Calculated properties

| Crystal | Symmetry | Case | Theory | Remark | Result |
|---|---|---|---|---|---|
| PdAu2Zn | P4mm | - | DFT (PBEsol) | - | energy of formation -0.3 eV/atom |
| orthorhombic ordered ZnS0.4Te0.6 | No. 44 | - | PET-MAD-S 1.6 (machine-learned potential) | - | elastic Debye temperature 262.9 K |
| cubic Fr2MoAgCl6 | No. 225 | lattice fixed to that of Fr2MoAgBr6 | r2SCANh | - | largest spin moment on one atom 2.382 μB |
| monoclinic ordered Ba0.5Ca0.5AuAs0.75P0.25 | No. 8 | - | DFT (PBEsol) | - | volume 24 Å³/atom |
| rhombohedral LiSc2TaO6 | No. 146 | +2.25% equibiaxial strain in (0001), other strain components zero | MACE-MPA-0 (machine-learned potential) | without LO-TO splitting | top optical phonon 710 cm-1 |
| tetragonal AlBP2 | No. 115 | +0.5% isotropic strain within the (001) plane | DFT (PBEsol) | - | volume 16 Å³/atom |
| trigonal Nb3SnS7Se | No. 156 | - | rVV10 | - | energy of formation -0.9 eV/atom |
| CsKTe | P42/mmc | - | DFT (r2SCAN) | - | computed smallest direct gap 2.207 eV |
| hexagonal Ta2W3CN4 | No. 187 | lattice fixed to that of Ta2Nb3CN4 | DFT (PBEsol) | - | mean distance to the nearest neighbour 2.198 Å; mean distance from the W site to its 6 nearest neighbours 2.195 Å |
| rhombohedral InAlS3 | No. 161 | - | DFT (PBEsol) | - | computed smallest direct gap 1.729 eV |
| trigonal TlCdPCl6 | No. 149 | - | MACE-MPA-0 (machine-learned potential) | - | volume 31 Å³/atom |
| tetragonal V3Cu2 | No. 139 | - | hybrid DFT (HSE06) | without LO-TO splitting | top optical phonon 321 cm-1 |